Simulation summary

Compound; Space group; System; Theory; Remark; Result
the reaction SiI2CH3* → CH3* + SiI2* on Si/Ti-terminated Ti5Si3(0001); -; -; rev-vdW-DF2; "not checked against measurements; the program warned about an electronic state"; reaction energy E_rxn, non-interacting separate adsorbates -0.59 eV
tetragonal SrTiO3(001) with TiO2 termination, initially bare, after exchange of 5.0 O/nm², each for 2 F; -; 1.21 nm² slab cell; rev-vdW-DF2//r2SCAN+rVV10; "a rebuilt layer, which a real surface needn't reach; the slab may be too thin"; vacuum level shift relative to the unmodified surface, referenced to the electrostatic potential deep in the slab 0.59 eV
zinc-blende gallium(III) arsenide; F-43m, #216; O-Si pair (O_As–Si_Ga), charge +1, spin 1/2, about C1 symmetry, nucleus: As with 4 Ga at 2.44 to 2.46 Å, 2.46 Å from the atom with the most spin; r2SCAN on HSE06 geometries; "this charge is never the stable one; the isotropic part lacks core polarization; in a test radical the isotropic part was over 25% off the all-electron value"; "A_iso(⁷⁵As) 85.6 MHz; ⁷⁵As anisotropic hyperfine constant b (A∥ = a + 2b) 16.5 MHz"
GeSe2 with an amorphous structure; -; one CO molecule, energetically preferred site in one glass model, centered 3.2 Å from the nearest atom of the unperturbed network, closest approach C–Se at 3.22 Å, guest at rest; r2SCAN+rVV10; a learned potential made the glass; "molecular Bader charge -0.08 e; guest molecule bond length 1.140 Å; largest shift in position of a host atom 0.23 Å; deformation energy of the glass 0.04 eV"